Calculations on cubic potassium hexaboride (space group Pm3̄m) with DFT-PBEsol yield a formation energy from the elements of -0.01 eV per atom. With DFT-PBEsol, we obtain for monoclinic Ca₃BeGe₆ (space group Pm) a formation energy from the elements of -0.27 eV per atom.